Computed values

| Formula | Space group | Functional | Net moment [μB/atom] | observed |
|---|---|---|---|---|
| Ru-Rh compound RuRh7 | #225 | DFT (r2SCAN) | 0.0 | - |
| lithium lanthanum selenide (LiLaSe2) | #166 | DFT (r2SCAN) | 0.0 | - |
| layered perovskite O4Sr2Ti | - | DFT (r2SCAN) | 0.0 | - |
| CFO3Tl3 | #176 | r²SCAN+rVV10 | 0.0 | - |
| La3YSc4O12 | Pm | DFT (r2SCAN) | 0.0 | - |
| lanthanum cobalt oxide (LaCoO3) | #62 | DFT (r2SCAN) | 0.0 | LaCoO3 (phase not stated): saturation moment per atom = 0.14 μB (film, 10 K, epitaxially strained on LSAT(111)) |
| Ba-Al-Sn compound Ba3Al2Sn2 | #71 | DFT (PBEsol) | 0.0 | - |
| molybdenum gallium silicide (MoGaSi) | #63 | DFT (r2SCAN) | 0.0 | - |